We ran LDA on r2SCAN+rVV10 geometries on a free-standing (001) slab of tetragonal (P42/nmc) Hf$_{0.5}$Zr$_{0.5}$O$_2$ with 6 cation layers (indexed on a 3.6 × 3.6 × 5.2 Å cell, Hf and Zr in alternate planes, with 2 HF taken up on each face per 26 Å² cell) (remark: not checked against measurements; it may have no barrier to the lower form; only metastable) and found that its E$_{surf}$ (mean of both faces, relative to the crystal and free HF at 0 K) is -0.86 J/m2, its E$_{form}$ from bulk monoclinic P21/c and free molecular HF at 0 K is -145.4 meV per cation and its adsorption energy per HF relative to the bare film (negative if favorable) is -2.053 eV. We ran r2SCAN on r2SCAN+rVV10 geometries on an isolated slab with 5 metal-atom layers built from bulk non-polar Pbcn HfO$_2$ in the (010) orientation (indexed on a 4.9 × 5.7 × 5.2 Å cell, bare) (remark: not checked against measurements) and found that its E$_{surf}$ (mean of both faces) is 1.53 J/m2, its E$_{rel}$ (reference: bulk monoclinic P21/c) is 580.8 meV per cation, its total energy of the corresponding bulk phase relative to the bulk m-phase (P21/c) is 92.7 meV per cation and its absolute electrostatic potential energy difference between the vacuum regions on either side of the slab is 0.01 eV.